| Compound | Space group | Functional | Result |
|---|---|---|---|
| K4GaI5 | I4 | DFT (PBEsol) | hole eff. mass (directional harmonic avg.) 1.061 m_e; GH 6.19 GPa; aggregate Young's modulus Y (VRH) 15.96 GPa; second-order elastic constant C11 28.84 GPa; second-order elastic constant C12 7.61 GPa |
| LaGaTeSe | Pmc21 | r2SCAN meta-GGA | hole eff. mass (directional harmonic avg.) 0.256 m_e; highest Γ-point phonon frequency of the simulation cell 203.4 cm^-1; LaGaSe2–LaGaTe2 mixing energy (Pmc21 endmembers as reference) -0.534 meV atom⁻¹ |